Calculated properties

* Cu at the [1-10]-tilt Σ11 (113) symmetric grain boundary in fcc Rh, taking the place of rhodium atoms, 1.19 solute atoms per square nanometre: r2SCAN shortest Cu-Rh distance 2.51 Å, Bader charge of the Cu solute 0.23 e, expansion normal to the boundary, relative to the clean one -0.01 Å